First-principles data

compound & space group & system & functional & calculated minimum direct energy gap [eV] \\
\hline
Ag2TeCl6 & R-3 & -1% biaxial strain in the (11-20) plane & LC-ωPBE & 8.125 \\
CCl3F3Ge & C2/m & +2% uniaxial strain along [100] & r²SCAN+rVV10+SOC & 5.205 \\
tetragonal SrZrO3 & I4/mcm & - & HSE & 5.302 \\
GeH2ClI & Pna21 & at 2 GPa & LDA & 3.200 \\
HfSn4S8Se2 & C2/m & - & GW (G0W0 from r²SCAN) & 2.026 \\
SbO2IF8 & P21/c & at 8 GPa & MS-B86bl & 3.095 \\
ordered Cd0.4Zn0.6S0.2Te0.8 & R3m & - & optPBE-vdW & 0.154 \\
HfZr3S6Se2 & R-3m & - & LDA & 0.149 \\